Formula & System & Theory & a-axis length [Å] & Unit-cell dimension along the c axis [Å] \\
\hline
defective WZ Al$_{0.67}$Sc$_{0.33}$N ([V$_{cation}$] = 2.08% of cation sites, [V_N] = 2.08% of N sites, mutually compensating) & zero pressure, one Al$_{31}$Sc$_{16}$N$_{47}$ SQS & GGA-PBEsol & 3.287 & 4.933 \\